Simulation summary

amorphous SiO2 with 4.1×10¹⁴ OH/cm², reaction [C6H5O3P]H* + MoCl5 → [C6H5O3P]MoCl4* + HCl at a full inhibitor layer of phenylphosphonic acid (bound by PhPO3H2 + OH* → PC6H6O3* + H2O; 3.4 per nm²), less one molecule per cell,, 1.45 nm² cell, gas at 10 Pa / transition-state theory on optB88-vdW//r²SCAN+rVV10 (remark: not checked against measurements; from a constrained structure, not a true saddle; one patch of a glass that a learned potential made; the products lie above the transition state; the slab has a lower form; with estimated vibrations) / Arrhenius activation energy for reaction from the adsorbed state (400 °C): 1.43 eV / log10 of the surface reaction rate constant relative to the adsorbed state, k in s⁻¹, T = 400 °C: 2.5 / log10 of the reactive uptake coefficient at 400 °C: -2.9
clean (110) facet of Mo, reaction MoO2Cl2 → MoOCl2* + O* at a full inhibitor layer of pivalic acid (bound by tBuCOOH → C5H9O* + O* + ½ H2; 2.6 per nm²), 1.54 nm² cell, gas at 10 Pa / transition-state theory on r²SCAN+rVV10 (remark: not checked against measurements; from a constrained structure, not a true saddle; the inhibitors move aside, over an unknown barrier; the rate leaves out the wait in a deeper state, so may be far too fast; the top may be a constrained point on the way into the layer; with estimated vibrations) / Arrhenius activation energy for reaction from the adsorbed state (400 °C): 0.35 eV / log10 of the frequency factor for reaction of the adsorbed molecule in s⁻¹ at 400 °C: 12.2 / log10 of the surface reaction rate constant relative to the adsorbed state, k in s⁻¹, T = 400 °C: 9.6 / log10 of the rate constant of the reverse reaction in s⁻¹ at 400 °C: -5.6 / log10 of the reactive uptake coefficient at 400 °C: -4.4
amorphous Si3N4 with 4.3 NH2 and 4.3 NH per nm², reaction N-H* + HfCl4 → N-HfCl3* + HCl at a full inhibitor layer of dichlorodimethylsilane (bound by SiMe2Cl2 + H* → SiC2H6Cl* + HCl; 2.6 per nm²), 1.16 nm² cell, gas at 10 Pa / transition-state theory on HSE06-D3(BJ)//r²SCAN+rVV10 (remark: not checked against measurements; its edge-sharing tetrahedra may be unusually reactive; one patch of a glass that a learned potential made; the slab has a lower form; with estimated vibrations) / Arrhenius activation energy for reaction from the adsorbed state (250 °C): 1.20 eV / log10 of the surface reaction rate constant relative to the adsorbed state, k in s⁻¹, T = 250 °C: 1.6 / log10 of the rate constant of the reverse reaction in s⁻¹ at 250 °C: 3.5 / log10(k_des/s⁻¹) of the gaseous product at 250 °C: 12.8 / log10 of the reactive uptake coefficient at 250 °C: -10.6
amorphous Al2O3 with 7.2×10¹⁴ OH/cm², reaction C2H5O* + H2 → C2H6O + H* at a full inhibitor layer of iodoethane (bound by EtI + H* → C2H5* + HI; 4.5 per nm²), 1.11 nm² cell, gas at 10 Pa / transition-state theory on rev-vdW-DF2//r²SCAN+rVV10 (remark: r2SCAN+rVV10 missed its lab check on layers' densities and losses; a lower path may exist; one patch of a glass that a learned potential made; the slab has a lower form) / Arrhenius activation energy for reaction from the adsorbed state (250 °C): 1.67 eV / log10 of the surface reaction rate constant relative to the adsorbed state, k in s⁻¹, T = 250 °C: -6.1 / log10 of the rate constant of the reverse reaction in s⁻¹ at 250 °C: 12.7 / log10 of the reactive uptake coefficient at 250 °C: -19.1
clean (0001) facet of Ru, reaction HfCl4 → HfCl3* + Cl* at a full inhibitor layer of isopropanol (bound by iPrOH → C3H7O* + ½ H2; 3.8 per nm²), 1.57 nm² cell, gas at 10 Pa / transition-state theory on rev-vdW-DF2//r²SCAN+rVV10 (remark: not checked against measurements; from a constrained structure, not a true saddle; the inhibitors move aside, over an unknown barrier; the top may be a constrained point on the way into the layer; with estimated vibrations) / Arrhenius activation energy for reaction from the adsorbed state (250 °C): 0.43 eV / log10 of the surface reaction rate constant relative to the adsorbed state, k in s⁻¹, T = 250 °C: 8.8 / log10 of the rate constant of the reverse reaction in s⁻¹ at 250 °C: -1.4 / log10 of the reactive uptake coefficient at 250 °C: -5.5
clean (110) facet of W, reaction Hf(NEtMe)4 → C12H31HfN4* + H* (by C-H scission; Hf(NEtMe)4 = tetrakis(ethylmethylamido)hafnium) at a full inhibitor layer of ethanol (bound by EtOH → C2H5O* + ½ H2; 6.7 per nm²), less one molecule per cell,, 1.48 nm² cell, gas at 10 Pa / transition-state theory on rev-vdW-DF2//r²SCAN+rVV10 (remark: not checked against measurements; the reference layer relaxed to a lower form; with estimated vibrations) / Arrhenius activation energy for reaction from the adsorbed state (250 °C): 1.74 eV / log10 of the surface reaction rate constant relative to the adsorbed state, k in s⁻¹, T = 250 °C: -7.4 / log10 of the rate constant of the reverse reaction in s⁻¹ at 250 °C: 4.6 / log10 of the reactive uptake coefficient at 250 °C: -22.0
chlorinated monoclinic HfO2(-111) surface with 2.3 terminal and 6.9 bridging Cl atoms per nm², reaction Cl* + SiMe3(NMe2) → NMe2* + SiMe3Cl (SiMe3(NMe2) = (dimethylamino)trimethylsilane), 1.31 nm² cell, gas at 10 Pa / transition-state theory on r²SCAN+rVV10 (remark: this method missed its lab check on sticking probabilities; includes the strain of a crowded layer) / Arrhenius activation energy for reaction from the adsorbed state (250 °C): 3.03 eV / log10 of the frequency factor for reaction of the adsorbed molecule in s⁻¹ at 250 °C: 9.8 / log10 of the surface reaction rate constant relative to the adsorbed state, k in s⁻¹, T = 250 °C: -19.4 / log10 of the rate constant of the reverse reaction in s⁻¹ at 250 °C: -12.9 / log10 of the reactive uptake coefficient at 250 °C: -32.9
clean (111) facet of Cu, reaction HfCl4 → HfCl3* + Cl* at a full inhibitor layer of diethyl sulfide (bound by Et2S → C4H9S* + ½ H2; 2.7 per nm²), 1.48 nm² cell, gas at 10 Pa / transition-state theory on r²SCAN+rVV10 (remark: not checked against measurements; a higher saddle may lie on the way; the inhibitors move aside, over an unknown barrier; with estimated vibrations) / Arrhenius activation energy for reaction from the adsorbed state (250 °C): 0.32 eV / log10 of the frequency factor for reaction of the adsorbed molecule in s⁻¹ at 250 °C: 13.1 / log10 of the surface reaction rate constant relative to the adsorbed state, k in s⁻¹, T = 250 °C: 10.1 / log10 of the rate constant of the reverse reaction in s⁻¹ at 250 °C: 10.9 / log10(forward TOF / s⁻¹) at 250 °C, without the back reaction: 4.1
Cu2O(100) model of the Cu native oxide, with 5.6 bridging OH sites per nm², reaction O-H* + MoCl5 → O-MoCl4* + HCl at a full inhibitor layer of bis(dimethylamino)dimethylsilane (bound by SiMe2(NMe2)2 + H* → SiC4H12N* + C2H7N; 1.4 per nm²), 1.43 nm² cell, gas at 10 Pa / transition-state theory on rev-vdW-DF2//r²SCAN+rVV10 (remark: not checked against measurements; an unconfirmed saddle; with estimated vibrations) / Arrhenius activation energy for reaction from the adsorbed state (400 °C): 0.70 eV / log10 of the surface reaction rate constant relative to the adsorbed state, k in s⁻¹, T = 400 °C: 7.9 / log10 of the rate constant of the reverse reaction in s⁻¹ at 400 °C: 6.7 / log10 of the reactive uptake coefficient at 400 °C: 0.0
Co native oxide surface model: wurtzite CoO(0001), 5.7 OH/nm², all bridging, reaction pyridine → C5H4N* + H* (by C-H scission), 1.40 nm² cell, gas at 10 Pa / transition-state theory on rev-vdW-DF2//r²SCAN+rVV10 (remark: this method missed its lab check on sticking probabilities; a lower path may exist; includes a rearrangement of the surface; other bonds change too; this method nearly closes the oxide's gap) / Arrhenius activation energy for reaction from the adsorbed state (250 °C): 0.79 eV / log10 of the surface reaction rate constant relative to the adsorbed state, k in s⁻¹, T = 250 °C: 5.3 / log10(forward TOF / s⁻¹) at 250 °C, without the back reaction: 2.1
bare (100) face of TiN, reaction benzotriazole → C6H5N3* (with its ring open), 1.16 nm² cell, gas at 10 Pa / transition-state theory on r²SCAN+rVV10 (remark: this method missed its lab check on sticking probabilities) / Arrhenius activation energy for reaction from the adsorbed state (250 °C): 0.24 eV / log10 of the frequency factor for reaction of the adsorbed molecule in s⁻¹ at 250 °C: 13.2 / log10 of the surface reaction rate constant relative to the adsorbed state, k in s⁻¹, T = 250 °C: 10.9 / log10 of the rate constant of the reverse reaction in s⁻¹ at 250 °C: 5.3 / log10(forward TOF / s⁻¹) at 250 °C, without the back reaction: 4.3